RbKAg2Te2 in P-3m1 | optB88-vdW | volume: 33 Å³/atom
Zr₂CSi in Pmn2₁ | PET-OMat-S (machine-learned potential) (remark: doubtful: it relaxed to a cell whose proportions differ from the given one's by over 8%) | formation energy: -0.5 eV/atom
Pt₂Cu₅Ni in I4/mmm | HSE06 hybrid DFT (remark: doubtful: a missing or small moment may come from starting with too little spin, or none) | formation energy: -0.1 eV/atom
NiAuIn in Imma | r2SCAN+rVV10 | volume: 18 Å³/atom
YAgOSe in R-3m | DFT-LDA | mean electron effective mass: 0.31 m_e
Ga₂STe₂ in Imm2 | r2SCAN+D4 | calculated band gap: 1.8 eV
Cs₂Rb₂NaAg₃S₄ in Fmm2, in the Cs₂Rb₂K₃NaS₄ lattice | r2SCAN+D3(BJ)-ATM | calculated band gap: 1.2 eV
Tl₂ThSnS₄ in P2/m | DFT (PBEsol) (remark: doubtful) | mean electronic relative permittivity: 10.24 | long-wavelength refractive index (mean over directions): 3.199
Mg₃ZrTi₂Pd₆ in Immm | HISS (remark: doubtful: it includes the strain energy of another functional's geometry) | energy of mixing from MgZrPd2 and MgTiPd2 in the Fm-3m structure: 3.673 meV/atom
Ca2SnGeAs4 in I-4 | PET-MAD-S 1.6 (machine-learned potential) | volume: 28 Å³/atom
Ba₄Hg in I4/m | DFT (PBEsol) | volume: 48 Å³/atom
IrGe in R-3m | PET-OMAD-S (machine-learned potential) | lowest optical phonon at the zone centre (negative if imaginary): 88.62 cm⁻¹